Simulation summary

CoIrSb2P2 in Pc by DFT-HSE06 → mean distance from Ir to its 7 nearest neighbours 2.512 Å, mean distance from Co to its 7 nearest neighbours 2.454 Å